Simulation summary

At the r2SCAN level, rosiaite-type calcium metaantimonate shows a mass per unit volume of 5.23 g cm⁻³, a decomposition energy ΔE_d (compound minus competing phases) of -78 meV per atom and an atomization energy per atom of 4.76 eV per atom.
According to r2SCAN, the (001) surface of ScAg2Al5 (Pmma) (slab: large) has a r²SCAN ΔE_ads(F) of 0.01 eV.
According to r2SCAN, the neutral Va_N defect in Mo7Li5N12 (Pm, #6) has a total magnetic moment change ΔM upon vacancy formation of 0.00 Bohr magnetons.
At the r2SCAN level, Au2Cu10La5Ba2Rb (R-3m, #166) shows a V/N of 27 Å^3/atom.
At the r2SCAN level, the (010) surface of SrTa2O6 (Pbcn) shows an E_surf of 1.0 J m⁻².
According to PBEsol, magnesium metaniobate (C2/m, #12) has a magnetic moment per atom of 0.0 Bohr magnetons per atom.
According to HSE06, WIn2N4 (R-3, #148) has a calculated energy gap of 3.1 eV.
At the band alignment in G0W0 (on r2SCAN's bands) level, a trigermanium tetranitride(0001) slab (P31c, #159) (remark: about 0.3 eV less on a face of like energy) shows an E_vac − E_VBM at the G0W0 level of 8.02 eV and a depth of the G0W0 conduction band minimum below the vacuum level at the most stable surface of 3.87 eV.
According to HSE06, GeSi2O6 (C2/c, #15) has a calculated energy gap of 5.7 eV.
According to r2SCAN, a Bi11NdSbOSe7(001) slab (Cm, #8) (remark: on the Se side of (001), O next to Nd, H to Nd and O) has an E_a(H2O* dissociation, r2SCAN) of 0.23 eV and a r2SCAN TS energy for H2O dissociation relative to the gas-phase molecule and clean surface of -0.71 eV.
According to r2SCAN+rVV10, Y2CaSe4 (I-42d, #122) has an E_f of -2.2 eV per atom.
At the r2SCAN level, KZr14S12 (Cmmm) shows a bulk modulus of 75 GPa.
At the r2SCAN level, an In7Pd16Lu6(110) slab (Fm-3m, #225) shows an E_surf of 1.2 J m⁻².
At the r2SCANh level, Ti3ZrCs2O9 (P63/m, #176) shows a V/N of 18 Å^3/atom.
At the HSE06 level, AlCu3LiSbO6 (C2/c, #15) shows a calculated energy gap of 2.5 eV.
According to r2SCAN, a CoMnTi(031) slab (Imma, #74) has an E_surf of 2.4 J m⁻².
At the r2SCAN level, Ge3Ir2Te3 (R-3, #148) shows a shear modulus of elasticity of 70 GPa and an elastic modulus (E) of 172 GPa.
At the r2SCAN+U ΔSCF, scaled to measurement level, lutetium orthoaluminate (Ia-3, #206) shows an estimated E_abs (Ce³⁺, lowest 4f→5d) of 2.71 eV.
According to r2SCAN+rVV10, CuGaGe2P4 (I-4) has a magnetic moment per atom of 0.0 Bohr magnetons per atom.
According to r2SCAN+rVV10, TiCu4S4 (P-43m, #215) has a V/N of 17 Å^3/atom.
At the r2SCAN level, a SnInPd(101) slab (P42/mmc, #131) shows an E_surf of 0.7 J m⁻².
According to r2SCAN, Al4O3N2 (Cc, #9) has a magnetic moment per atom of 0.0 Bohr magnetons per atom.
According to HSE06, BiRb3Se3 (P213, #198) has a calculated direct band gap of 2.89 eV and a calculated band gap with SOC of 2.53 eV.
At the r2SCAN+U+rVV10 level, LaCuO3 (Pm-3m) shows a shear modulus of elasticity of 114 GPa and an elastic modulus (E) of 288 GPa.
At the r2SCAN level, LiSi6N4 (Cc) shows a V/N of 13 Å^3/atom.
According to r2SCAN, a ZnH2O(11-21) slab (P3m1, #156) has an E_surf of 0.3 J m⁻².
When Be3Al2Si6O18 (P6/mcc) is measured, the shear modulus is 79.2 GPa (beryl, single crystal, 298 K). At the r2SCAN level, beryl (Be3Al2Si6O18) shows a shear modulus of elasticity of 79 GPa and an elastic modulus (E) of 208 GPa.
At the r2SCAN level, Ca6GeO8 (Fm-3m) shows a mass per unit volume of 3.53 g cm⁻³, a decomposition energy ΔE_d (compound minus competing phases) of 71 meV per atom and an atomization energy per atom of 5.56 eV per atom.
According to r2SCAN+rVV10, the (210) surface of InGaN2 (Pna21) has an E_surf of 1.9 J m⁻².
According to r2SCAN+D4, ULi2N2 (P-3m1, #164) (remark: the magnetic order is undecided) has a magnetic moment per atom of 0.0 Bohr magnetons per atom.
According to r2SCAN, a Re6Hf2Lu(10-11) slab (R-3m, #166) has a WF of 3.6 eV.
At the the study of doping limits (r2SCAN, against HSE06's band edges) level, SnB2O5 (P21/c, #14) shows an E_F − E_V at the p-type doping limit of 1.76 eV and an n-type doping limit (E_CBM − E_F) of -1.16 eV.